| Formula | Space group | Case | Theory | Remark | Result |
|---|---|---|---|---|---|
| cubic nickel silicide (Ni3Si) | Pm-3m | Rh in solid solution, rich limits set by the pure elements or spontaneous vacancies, ignoring other compounds | optB86b-vdW on r2SCAN geometries | the same calculation in r2SCAN missed its lab check; this route is in doubt | Ni-rich equilibrium activation enthalpy of diffusion via V_Ni, with its most stable site as the zero of energy 2.57 eV; equilibrium activation energy for diffusion by the Ni vacancy mechanism, relative to its most stable site (Si-rich limit) 1.97 eV |
| hafnium at the coincidence-lattice interface of copper (111) with the nitrogen-terminated (0001) face of WC-type TaN | - | one solute atom per 0.66 nm², matched at 4:3 surface cells, rotated by 30°, TaN strained by -0.6% and -0.6% | RPBE | not checked against measurements; an idealized interface, with no sites tried inside the TaN; may depend strongly on the coverage; the two sides sheared, so it depends on the coverage | minimum segregation energy over all sites, relative to a substitutional site in bulk Cu (negative if bound) -3.05 eV |
| short-circuited MIM structure (insulator: wurtzite AlN(0001), electrodes: CoAl(110)) | - | 8 cation planes thick, CsCl-type CoAl strained to fit the film, abrupt single-domain model, polarized from bottom to top, with one N vacancy in the outermost layer at the top interface, one per 42 Å², neutral cell, planes counted from the interface that the polarization points away from | r2SCAN+rVV10 | not checked against measurements | out-of-plane polar cation–anion displacement in cation layer 1 0.58 Å; out-of-plane polar cation–anion displacement in cation layer 2 0.59 Å; out-of-plane polar cation–anion displacement in cation layer 3 0.59 Å; out-of-plane polar cation–anion displacement in cation layer 4 0.59 Å; out-of-plane polar cation–anion displacement in cation layer 5 0.59 Å; out-of-plane polar cation–anion displacement in cation layer 6 0.59 Å |
| bare rutile TiO2(110) | - | ordered monolayer of the carboxylic acid C11H5F17O2 (R-COOH → RCOO* + H*, R = 1H,1H,2H,2H-perfluorodecyl, H* on a surface anion), 2.09 molecules per nm², 2 per cell | rev-vdW-DF2 | not checked against measurements; sensitive to the slab's thickness | average reaction energy per adsorbate (uncoated surface and gas as reference, negative = favourable) -2.44 eV; reaction energy per unit area relative to the uncoated surface and gas-phase molecules (negative = favorable) -5.1 eV/nm² |
| amorphous In-Ga-Zn-O (In:Ga:Zn = 1:4:1) | - | Ga atom (bonded to 5 O at 1.85 to 2.17 Å), defect-free, quenched sample 6 | HSE06 on r2SCAN geometries | such values missed their lab check; a learned potential made the glass | quadrupole interaction constant C_Q of the ⁷¹Ga nucleus -31.9 MHz |
| wurtzite GaN | - | nearest-neighbor B_Ga–F_i pair, charge 0, spin 1/2, about Cs symmetry, nucleus: Ga with 4 N at 1.92 to 1.95 Å, 1.92 Å from the atom with the most spin | HSE06 | the isotropic part lacks core polarization | A_iso(⁶⁹Ga) -42.5 MHz; anisotropic part (A∥ − a_iso)/2 of the ⁶⁹Ga hyperfine interaction 2.54 MHz |
| bulk CuO | P21/c | etch reaction CuO(s) + 2 H(Me2amd)(g) → Cu(Me2amd)2(g) + H2O(g) (Me2amd = N,N'-dimethylacetamidinate) | rev-vdW-DF2//r2SCAN+rVV10 | only r2SCAN+rVV10 has a lab check's verdict; r2SCAN+rVV10 distorts this crystal's cell | energy change of the overall reaction per etched atom 1.07 eV |
| N on Si's site near the interface of pseudomorphic Si0.75Ge0.25 on Si(001) | - | 7.9 Å into the Si0.75Ge0.25 from interface 1 | HISS | one site in one model; shallow levels aren't counted | thermodynamically stable charge state for EF at the Si0.75Ge0.25 valence band maximum 1 e; stable charge state at the CBM of Si0.75Ge0.25 -1 e |
| Al(N(CH3)2)2Cp adsorbed on Al-terminated Ni2Al3(10-11) | - | - | rev-vdW-DF2 | this method missed its lab check; an adsorbate's ring lies on the surface, and has nearly left its metal | ΔEf (reference: Al(N(CH3)2)2Cp gas) -3.37 eV; ΔEf [Al(s), CH4(g), NH3(g), H2(g) reference] 5.86 eV |
| wurtzite AlN | P63mc | C on N's site next to S on N's site, charge +1, spin 1/2, about Cs symmetry, nucleus: C with 4 Al at 1.94 to 2.03 Å, part of the defect and with the most spin | HSE06 | - | ¹³C hyperfine tensor eigenvalue with the smallest absolute value -26.8 MHz; ¹³C hyperfine tensor eigenvalue with the second-largest absolute value -28.0 MHz; A(¹³C) principal value (largest in magnitude) 144 MHz; core-polarization contribution to the ¹³C isotropic hyperfine coupling constant -64.4 MHz |
| amorphous In-Ga-Zn-O (In:Ga:Zn = 5:1:6) | - | In atom (bonded to 4 O; to 5 O without the defect; 2.48 Å from the defect) at an O vacancy (charge +2; the missing O was bonded to 3 In and 1 Ga; nearest metals In at 2.4 Å, In at 2.5 Å, Ga at 2.6 Å, In at 2.8 Å and Zn at 3.4 Å) | LAK on r2SCAN geometries | such values missed their lab check, which had only other elements; a learned potential made the glass | ¹¹⁵In quadrupolar coupling constant C_Q -211 MHz |
| [Pd(C2H4NO2)2] (solvent: water) | - | square planar, singlet, ligand bound by 2 amine N and 2 carboxyl O; ligand, in any protonation state: glycinate | B3LYP-D4/C-PCM with no outer waters | - | maximum harmonic vibrational wavenumber 3537 cm-1 |
| aqueous half-reaction [WOF(OH)3]⁻ + H2O + e⁻ ⇌ [WF(OH)5]²⁻ | - | - | r2SCAN-D4/SMD//B3LYP-D4 with 12 explicit outer waters | the method's mean absolute error on like measurements is 0.30 V | standard-state reduction potential referenced to SHE -1.53 V |
| monoclinic Ga2O3 | - | nearest-neighbor Hf_Ga–Zn_Ga pair, charge +1, spin 1/2, on the Ga site with 4 O at a mean 1.84 Å and the Ga site with 6 O at a mean 2.00 Å, about C1 symmetry, nucleus: O with 2 Ga at 1.90 to 2.02 Å and 1 Zn at 1.98 Å, with the most spin | r2SCAN on HSE06 geometries | - | ¹⁷O quadrupole coupling constant -7.16 MHz; N↑ − N↓ in the atom's Voronoi cell 0.602 electrons |
| rutile SnO2 | - | Hg_Sn, charge -1, spin 1/2, about C2h symmetry, nucleus: Sn with 6 O at 2.03 to 2.08 Å, 3.74 Å from the atom with the most spin, mean of 4 alike | HSE06 | rough, as it's sensitive to the k-mesh; the isotropic part lacks core polarization | smallest-magnitude principal value of the ¹¹⁹Sn hyperfine tensor 30.8 MHz; principal ¹¹⁹Sn hyperfine coupling constant of intermediate magnitude 43.5 MHz; largest-magnitude principal value of the ¹¹⁹Sn hyperfine tensor 44.4 MHz |
| amorphous Ga-Zn mixed oxide with a molar Ga-to-Zn ratio of 1:5 | - | O atom (bonded to 4 Zn at 1.96 to 2.03 Å), defect-free, quenched sample 5 | r2SCAN | such values missed their lab check; a learned potential made the glass | oxygen-17 quadrupolar coupling C_Q -1.71 MHz; EFG asymmetry parameter η 0.22 |
| the reaction Ni(acac)* → Ni(CH3C(O)CHC(CH2)O)* + H* on Al-terminated NiAl(100) | - | acac: acetylacetonate | optB88-vdW//rev-vdW-DF2 | the same calculation in rev-vdW-DF2 missed its lab check | activation energy from the adsorbed reactant 0.76 eV |
| interstitial hydrogen near the interface between Si3N4 and Si(111) | - | 0.8 Å into the amorphous Si3N4 from interface 2, bonded to 1 N at charge +1, bonded to 1 Si at charge -1 | HSE06 | one site in one model; the H stays a proton, with its electrons on the stack's own atoms; this method missed its lab check; includes rebonding | mass-weighted structural difference between the equilibrium geometries in charge states 0 and -1 6.9 amu^½ Å |
| wet-etch step in which aqueous F⁻ breaks the Si-O bond of the SiO2 cluster model Si(OSiH3)(OH)2-OSiH3 | - | no further explicit waters, etchant at 1 mol/L, associative path | DLPNO-CCSD(T)/CBS//B3LYP-D4 plus ωB97M-V/SMD solvation | this method missed its lab check; the change with temperature is unreliable; with so few waters the barrier may be far off | log₁₀(k_TST/s⁻¹) per bond (80 °C, [etchant] = 1 M) 6.4 |
| pristine Co(0001) | - | Al atom (in AlCl2; bonded to 2 Cl, and to 3 Co of the surface) of the adsorbed product of the step AlCl3 → AlCl2* + Cl*, coverage 1.19 per nm² | PBEsol ΔSCF on r2SCAN+rVV10 geometries | its lab check passed, but had no case like this; its calibration, in a metal, may not carry over; the product may have lower forms | Al 2p3/2 core-level binding energy (CLBE, Fermi-level reference, aligned to one measured peak) 73.41 eV |
| rhombohedral zinc indium gallium oxide (ZnInGaO4) | R3m | Ce_Ga, ordered model, charge +1, no free-carrier scattering, 1e20 defects/cm³, 300 K, relaxation-time approximation | r2SCAN + T-matrix and Boltzmann transport | this method missed its lab check on dopants that give free carriers; the defect's scattering is probably a little low; the real, disordered material conducts heat much less well | phonon frequency at 50% cumulative lattice thermal conductivity 1.3 THz; phonon mean free path (MFP) at which cumulative κ reaches 50% of the total 230 nm |
| near-interface V_Mo in a-HfO2/1L MoS2 | - | 3.1 Å into the monolayer MoS2 from interface 2, at a site bonded to 6 S | HSE06+D3(BJ) | one site in one model; the carrier is trapped on other atoms nearby; not converged with the cell's size; a broken-symmetry spin state; this method missed its lab check | E(+2/+1) − Ev, 1L-MoS2 0.81 eV; trap depth ε(+2/+1) below the monolayer MoS2 CBM 1.31 eV; defect level (+2/+1) above EV of a-HfO2 1.73 eV; energy from the +2/+1 transition level up to the amorphous HfO2 CBM 3.83 eV |
| the reactant complex of the gas-phase ligand exchange WHCl4 + AlH3 → WH2Cl3 + AlH2Cl | - | doublet | PW6B95-D3(BJ)//ωB97X-D3(BJ) | not checked against measurements; strong spin-orbit coupling is left out | enthalpy relative to the separated reactants at 298 K -120.6 kJ mol⁻¹ |
| clean monoclinic ZrO2(-111) | - | ordered monolayer of the alcohol C8H18O (R-OH → RO* + H*, R = octyl, H* on a surface anion), 2.25 molecules per nm², 1 per cell | BEEF-vdW on rev-vdW-DF2 geometries | not checked against measurements | average reaction energy per adsorbate (uncoated surface and gas as reference, negative = favourable) -1.35 eV |
| pristine Pt(111) | - | C atom (bonded to O and Mo; one of 3 alike) of intact adsorbed Mo(CO)6, coverage 0.94 per nm² | RPBE ΔSCF on r2SCAN+rVV10 geometries | its lab check passed, but had no case like this; at best metastable, as a reacted form is lower | C 1s core-level binding energy (CLBE, Fermi-level reference, aligned to one measured peak) 285.62 eV |
| Ta(110) with its terrace covered by 0.8 Cl per nm² | - | etch step *TaCl + *Cl → TaCl2(g) (the Ta is an adatom, and takes Cl from the terrace), 1.23 nm² cell | r2SCAN+rVV10 | not checked against measurements; the product is barely a minimum | reaction energy to the adsorbed products, before desorption 0.30 eV |
| hafnium zirconium oxide (HfZrO4) | Pc | nearest-neighbor Ta_Hf–Y_Zr pair, polar orthorhombic phase, Hf and Zr in alternate (001) planes, charge 0, atom: O with 1 Ta at 1.96 Å, 1 Zr at 2.16 Å and 1 Y at 2.19 Å, 2.0 Å from the defect | HSE06 ΔSCF on r2SCAN geometries | such values missed their lab check | oxygen 1s core-electron binding energy minus its value at the same site in the defect-free lattice 0.09 eV; O 1s core-level shift with respect to the site-averaged pristine bulk value -0.14 eV |
| hexagonal tantalum silicide (TaSi2) | P6222 | free-standing [0001] nanowire (d = 0.87 nm), 27 atoms per repeat, as Ta9Si18 | r2SCAN | this method missed its lab check on elements' work functions; partly reconstructed from the ideal cut; magnetic here, unlike the bulk, perhaps spuriously | Φ 4.42 eV |
| an extra Cl atom in amorphous Ta75Si25 | - | in one cell, at the most stable site, with nearby atoms Ta 2.41, Ta 2.42, Ta 2.45, Ta 2.54, Ta 2.57, Si 2.74, Si 2.75 Å away, without zero-point energy | PBEsol on rescaled r2SCAN geometries | not checked against measurements; a most stable site has a host atom moved to another place, and a lower one may have been missed; a learned potential made the glass | energy of solution per solute atom at the most favorable site with respect to gas-phase Cl2 0.36 eV |
| H3PO4-assisted aqueous-phase reaction GeH(GeH3)(OH)-GeH3 + H2O (Ge–Ge cleavage, Ge cluster model) | - | 3 further explicit waters, etchant at 1 mol/L, an alternative to the lowest path found, direct path with no adduct | ωB97M-V/C-PCM//B3LYP-D4 | this method missed its lab check; the vibrations don't confirm a saddle; ωB97M-V's barriers for Ge and SiGe are far above those from measured etch rates | largest free energy barrier at 25 °C measured from the reactants or any preceding minimum 160.3 kJ mol⁻¹ |
| amorphous In-Ga oxide (In:Ga = 1:5) | - | O atom (bonded to 3 Ga at 1.89 to 2.02 Å), defect-free, quenched sample 8 | r2SCAN | such values missed their lab check; a learned potential made the glass | oxygen-17 quadrupolar coupling C_Q 4.89 MHz; EFG asymmetry parameter η 0.29 |
| 4H-SiC | - | Ta_i, 4H polytype, charge +3, no free-carrier scattering, 1e20 defects/cm³, averaged over directions | PBEsol (partly with r2SCAN force constants) + T-matrix and Boltzmann transport | the same calculation in r2SCAN missed its lab check on dopants that give free carriers; the defect's scattering is probably a little low; from a small supercell, whose images affect the defect strongly | lattice thermal conductivity (T = 300 K, boundary mean free path Λb = 20 nm) 19.6 W/mK; lattice thermal conductivity (T = 300 K, boundary mean free path Λb = 100 nm) 33.7 W/mK; lattice thermal conductivity (T = 300 K, boundary mean free path Λb = 1000 nm) 47.5 W/mK |